First-principles data

Within HSE, Sn on Si's site next to interstitial H in alpha-quartz SiO2 (P3221) (charge 0, spin 1/2, about C1 symmetry, nucleus: Si with 4 O at 1.59 to 1.62 Å, 3.3 Å from the atom with the most spin) (remark: the isotropic part lacks core polarization) is found to have a principal ²⁹Si hyperfine value (smallest in size) of -8.04 MHz, a principal ²⁹Si hyperfine value (middle in size) of -8.33 MHz and a principal ²⁹Si hyperfine value (largest in size) of -12.7 MHz.
The band of the C-C stretch of CH bonded to two C and Hf (mixed with the bend of CH bonded to two C and Hf; the 2nd highest in wavenumber of 3 such; 6 modes per cell) at the reacting site after the step N-H* + Hf(MeCp)2Me(OMe) → N-Hf(MeCp)2(OMe)* + CH4 on β-Si₃N₄(0001) with NH₂ and NH coverages of 6.0 and 6.0 nm⁻² (1.5 nm² cell) was studied in rev-vdW-DF2 (remark: not checked against measurements; the product may have lower forms), where its infrared intensity (per cell, field normal to the surface) equals 1.6 km/mol.
Within PBE0-D3(BJ)//ωB97X-D3(BJ), the gas-phase ion-pair formation e⁻ + IrCp(CO)(py) → IrCp(py)⁻ (rearranged) + CO⁺ + e⁻ (py: pyridine) (remark: not checked against measurements) is found to have a thermochemical threshold energy at 0 K of 15.26 eV.
Mg-Zr codoped zincblende AlN with 16.7% and 16.7% of the cations replaced, respectively (stress-free, one quasi-random Al32Mg8Zr8N48 cell) was studied in r2SCAN+rVV10, where its volume per cation site equals 23.11 Å³.
Within transition-state theory on r2SCAN+rVV10, the reaction Si-H* + Hf(NMe2)4 → Si-NMe2* + HfH(NMe2)3 (Hf(NMe2)4 = tetrakis(dimethylamido)hafnium) on 4H-SiC(0001) with 1 ML of H (one atop each surface Si) (0.98 nm² cell, gas at 10 Pa) (remark: this method missed its lab check on sticking probabilities; on the hexagonally stacked one of this polytype's two terraces; with estimated vibrations) is found to have a log10 of the net rate per site in s⁻¹, ignoring competing reactions (150 °C) of -23.0, a log10 of the net rate per site in s⁻¹, ignoring competing reactions (250 °C) of -19.6, a log10 of the net rate per site in s⁻¹, ignoring competing reactions (350 °C) of -17.3 and a log10 of the net rate per site in s⁻¹, ignoring competing reactions (450 °C) of -15.6.
Within optB88-vdW//rev-vdW-DF2, SiI3OCH3 adsorbed on Si-terminated NbSi2(10-12) (remark: the same calculation in rev-vdW-DF2 missed its lab check) is found to have an adsorption energy (negative if bound) of -0.89 eV and a formation energy (against CH4(g), H2O(g), SiH4(g), HI(g) and H2(g)) of -2.78 eV.
the reaction RuCp2* + O* → Ru(Cp)* + cyclo[CH(O)CHCHCHCH]* on Ru(10-11) was studied in harmonic transition-state theory on RPBE//rev-vdW-DF2 (remark: the path may rise further; only an estimate, as no saddle converged), where its log10 of the forward rate constant in s⁻¹ (200 °C, per site at unit coverages) equals -3.4, its log10 of the forward rate constant in s⁻¹ (300 °C, per site at unit coverages) equals -0.6, its log10 of the forward rate constant in s⁻¹ (400 °C, per site at unit coverages) equals 1.3 and its log10 of the backward rate constant in s⁻¹ (300 °C, per site at unit coverages) equals -10.3.
Within rev-vdW-DF2, CHCHO adsorbed on Pt(111) is found to have a shortest bond from adsorbate C to surface Pt of 2.08 Å, a shortest bond from adsorbate O to surface Pt of 2.10 Å, a longest C-H bond length within the adsorbate of 1.11 Å, a C-C bond length within the adsorbate of 1.44 Å and a C-O bond length within the adsorbate of 1.26 Å.
Within r²SCAN, a free-standing 1.12 nm thick (111) film of IrAl (Pm-3m) (13 atomic layers, both faces Al-terminated, 300 K, current along [10-1], by projection on atomic spheres) is found to have a share of the ballistic conductance (layer 1 from the top, Al) of 3.3 %, a share of the ballistic conductance (layer 2 from the top, Ir) of 20.0 %, a share of the ballistic conductance (layer 3 from the top, Al) of 1.7 %, a share of the ballistic conductance (layer 4 from the top, Ir) of 12.3 %, a share of the ballistic conductance (layer 5 from the top, Al) of 0.7 % and a share of the ballistic conductance (layer 6 from the top, Ir) of 11.6 %.
Within optB88-vdW//rev-vdW-DF2, the surface dissociation step SiCl₄* + * → SiCl₃* + Cl* on Co/Si-terminated CoSi₂(110) (remark: the same calculation in rev-vdW-DF2 missed its lab check; the saddle is mainly another motion than the bond's breaking) is found to have an activation barrier from the adsorbed reactant of 0.51 eV and an energy of the transition state relative to the gas-phase reactant of -0.03 eV.
Within HSE06 on r2SCAN geometries, a Zn atom (bonded to 4 O; 3.45 Å from the defect) at an O vacancy (charge 0; the missing O was bonded to 1 In and 3 Zn; nearest metals Zn at 1.8 Å, Zn at 1.8 Å, Zn at 1.8 Å, In at 2.2 Å and Zn at 3.1 Å) in amorphous indium-zinc oxide (1:3 In:Zn) (remark: such values missed their lab check; a learned potential made the glass; includes a lasting rearrangement of the glass) is found to have a quadrupole coupling C_Q of ⁶⁷Zn of -14.4 MHz.
Within PBEsol ΔSCF on r2SCAN geometries, the N-C pair (N_{Si}–Cᵢ) in Si (charge +1, atom: C with 4 Si at 1.86 to 2.04 Å, part of the defect) (remark: such values missed their lab check; one k-point can split like atoms by about 0.3 eV) is found to have a core-level C 1s binding-energy shift (relative to C on Si's site at charge 0) of 0.27 eV.
Ge_S defect in a free-standing 1T-SnS₂ monolayer was studied in dielectric-dependent range-separated hybrid r2SCAN (remark: the same atoms are lower as another defect; such values missed their lab check), where its transition level above valence band (0/-1) equals 2.37 eV, its transition level below conduction band (0/-1) equals 1.22 eV, its transition level relative to the vacuum level (0/-1) equals -5.66 eV, its transition level above valence band (+2/0) equals 1.59 eV, its transition level below conduction band (+2/0) equals 1.99 eV and its transition level relative to the vacuum level (+2/0) equals -6.43 eV.
Within HSE, a Si atom (bonded to 3 Si at 2.33 to 2.36 Å; 0.0 Å from the defect's centre; 1.1 Å into the Si from the interface) at a Si dangling bond (backed by three Si, a centre of the Pb family) (charge -1; 1.1 Å into the Si from the interface) in a stack of Si(001) with an overlayer of SiO₂ (model 4) (remark: one small model of the interface) is found to have an intrinsic-atomic-orbital (IAO) charge of Si (ground state) of -0.40 e.
Within B2GP-PLYP-D3(BJ)//ωB97X-D3(BJ), the gas-phase dissociative electron attachment e⁻ + SiH(NMe2)3 → Si(NMe2)3 + H⁻ (remark: not checked against measurements) is found to have a thermochemical threshold energy at 0 K of 3.41 eV.
Within LAK, Ru₁₂Sc₂P₇ (P6̄) (r2SCAN structure) is found to have a product ρλ of resistivity and mean free path (constant mean free path, along a) of 51.2 ×10⁻¹⁶ Ω m², a product ρλ of resistivity and mean free path (constant mean free path, along c) of 14.3 ×10⁻¹⁶ Ω m² and a product ρλ of resistivity and mean free path (constant mean free path, from the conductivity's mean over directions) of 27.6 ×10⁻¹⁶ Ω m².
ReO₃F → ReO₂F + O (gas phase) was studied in B2GP-PLYP-D3(BJ)//ωB97X-D3(BJ) (remark: not checked against measurements), where its bond dissociation energy at 0 K equals 6.12 eV.
Within HISS, a substitutional nitrogen impurity (N_O) in amorphous InGaZnO₄ prepared by melt quenching at 270 K/ps (at an O site originally bonded to Ga at 1.87 Å, Zn at 2.03 Å, Zn at 2.05 Å, In at 2.26 Å) (remark: a learned potential made the glass; not checked against measurements, and a related check on crystals missed; a single hole may be bound too weakly; one site in one model) is found to have an effective correlation energy U of -0.83 eV.
Within PBEsol + Landauer transport, Cu substituting for Mo at the (112)[1-10] symmetric tilt grain boundary in C11b MoSi2 (1.22 solute atoms per nm²) (remark: the same calculation in r2SCAN missed its lab check on pure metals' clean boundaries; the functionals differ widely on the added resistance; may not be converged; sensitive to the cell, as the crystal has few channels) is found to have a specific resistance added to the clean boundary's of -2.8 fΩ m², a specific resistance of 10.9 fΩ m², a mean electron reflection probability of 61.2 % and a Landauer conductance per area of 0.05606 ×10¹⁵ S/m².
Within RPBE on rescaled rev-vdW-DF2 geometries, Cl adsorbed on Al/Rh-terminated RhAl(110) (1.3 Cl atoms/nm², most stable site) (remark: the same calculation in rev-vdW-DF2 missed its lab check on pure metals) is found to have an adsorption energy (Cl taken from gaseous HCl minus ½ H2, negative if exothermic) of -0.79 eV.
The H interstitial (Hᵢ) in rutile TiO₂ (charge 0, spin 1/2, about C1 symmetry, nucleus: O with 3 Ti at 1.89 to 2.05 Å, 2.05 Å from the atom with the most spin) was studied in HSE, where its isotropic ¹⁷O hyperfine coupling a equals 3.62 MHz, its axial ¹⁷O hyperfine coupling b (A∥ = a + 2b) equals -1.76 MHz, its net spin on the atom (in its Voronoi cell) equals 0.015 electrons, its net s spin on the atom (in its PAW sphere) equals -0.001 electrons and its net p spin on the atom (in its PAW sphere) equals -0.002 electrons.
Within DD-PBE0 on HSE06 geometries, the F-vacancy pair (F_{O}–V_{Ga}) in monoclinic Ga₂O₃ (charge -1, spin 1/2, on the Ga site with 4 O at a mean 1.84 Å and the O site with 3 Ga at a mean 1.91 Å, about Cs symmetry, nucleus: O with 2 Ga at 1.97 to 1.98 Å, with the most spin) is found to have an isotropic ¹⁷O hyperfine coupling a of -49.0 MHz, an axial ¹⁷O hyperfine coupling b (A∥ = a + 2b) of -136 MHz, a quadrupole coupling eQVzz/h of ¹⁷O of -14.7 MHz and a net spin on the atom (in its Voronoi cell) of 0.936 electrons.
Within r²SCAN, Bi-doped 3C-SiC (F-43m, 4.5×10²⁰ cm⁻³, 0.926% of C sites substituted) (periodic array of neutral dopants, at the undoped r2SCAN lattice, site symmetry -43m) (remark: not checked against measurements) is found to have a mean nearest-neighbor distance of Bi of 2.350 Å, a displacement of Bi from the lattice site of 0.00 Å and a mean nearest-neighbor distance of the replaced atom in the undoped host of 1.887 Å.
the CCC/Mo(111) adsorption system was studied in rev-vdW-DF2 (remark: some starts fell apart, so it may be short-lived), where its net Bader charge on the adsorbate equals -1.91 e, its work function change on adsorption (one adsorbate per 1.2 nm²) equals 0.19 eV and its highest harmonic wavenumber of the adsorbate equals 1401 cm-1.
Within PBEsol on r2SCAN+rVV10 geometries, a vacuum-separated HfO₂ (001) slab containing 6 cation layers and constructed from the monoclinic structure (space group P21/c) (2×1 cell, bare, doped with 1 Si for Hf per 53 Å² cell, dopants in the outermost cation layer) (remark: the same calculation in r2SCAN+rVV10 missed its lab check; includes a lasting rearrangement of the host) is found to have a segregation energy from the film's middle (negative if favorable) of -1.922 eV per Si.
Within r²SCAN, near-interfacial V_O in an amorphous HfO₂/Al₂O₃ bilayer, both layers amorphous (1.9 Å into the amorphous Al2O3 from interface 2, at a site bonded to 3 Al + 1 Hf, Fermi level at the VBM of amorphous HfO2, against O2 molecules) (remark: one site in one model; a nearby site is lower; a lower state of another sort isn't counted; not converged with the cell's size; a lower structure may be missing; not checked against measurements) is found to have a formation energy (charge +2) of 0.38 eV.
Within ωB97M-V/SMD//B3LYP-D4, the oxidation of the Ge–Ge bond in the germanium cluster model Ge(GeH₃)F₂–GeH₃ by HO₂⁻ in aqueous solution (3 further explicit waters, etchant at 1 mol/L, multistep oxidation) (remark: this method missed its lab check; probably too high, as this functional overestimates saddles with a long O-O bond) is found to have an electronic energy of the second transition state relative to the separated reactants (Ge-O forms, Ge-Ge breaks, O-O breaks and H transfer) of -1.7 kJ/mol.
A C atom (bonded to 3 H and S) of gaseous methanethiol (MeSH) (isolated molecule) was studied in r2SCAN ΔSCF on r2SCAN+rVV10 geometries, where its core-level C 1s binding energy (from the vacuum level, calibrated to one measured line) equals 291.60 eV, its core-level C 1s binding-energy shift (relative to C bonded to 4 H in gaseous CH4) equals 0.76 eV, its initial-state part of the C 1s shift (relative to C bonded to 4 H in gaseous CH4) equals 1.39 eV and its final-state (screening) part of the C 1s shift (relative to C bonded to 4 H in gaseous CH4) equals -0.63 eV.
Within r2SCAN+rVV10, a full inhibitor layer of pyridine (bound by pyridine → C5H4N* + ½ H2) on pristine Cu(111) (1.48 nm² cell, 4.7 molecules per nm²) (remark: the full layer is unfavourable at 200 °C and 100 Pa) is found to have a work function of 2.27 eV.
Within scalar-relativistic CCSD(T), the isolated neutral Cs–Au diatomic system (lowest electronic state found, classical scattering by the repulsive part of the potential, by centre-of-mass energy) (remark: not checked against measurements; less sure, as one determinant describes the pair poorly) is found to have a momentum-transfer cross section (at 1000 eV) of 2.32 Å² and a momentum-transfer cross section (at 3000 eV) of 1.29 Å².
The ligand transfer F* + SiCl4 → Cl* + SiFCl3, which hands Cl to a top Zr atom (originally bonded to 5 F and 3 O) on fluorinated monoclinic ZrO2(-111), with 18.0 F per nm² (1.33 nm² cell) was studied in transition-state theory on r2SCAN+rVV10 (remark: this method missed its lab check on barriers; a higher saddle may lie on the way; the starting site has a lower form; the surface is metastable, as it has a lower form), where its log10 of the rate of crossing the barrier in s⁻¹ (from the gas at 1 Torr, per free site, 150 °C) equals -5.7, its log10 of the rate of crossing the barrier in s⁻¹ (from the gas at 1 Torr, per free site, 250 °C) equals -4.5, its log10 of the rate of crossing the barrier in s⁻¹ (from the gas at 1 Torr, per free site, 350 °C) equals -3.7, its log10 of the rate constant of crossing the barrier in s⁻¹ (from the adsorbed state, 150 °C) equals 0.4, its log10 of the rate constant of crossing the barrier in s⁻¹ (from the adsorbed state, 250 °C) equals 2.4 and its log10 of the rate constant of crossing the barrier in s⁻¹ (from the adsorbed state, 350 °C) equals 3.8.
Al(N(CH3)2)3I adsorbed on Al-terminated θ-CuAl2(001) was studied in RPBE//rev-vdW-DF2 (remark: the same calculation in rev-vdW-DF2 missed its lab check), where its formation energy (against Al(s), CH4(g), NH3(g), HI(g) and H2(g)) equals 4.25 eV.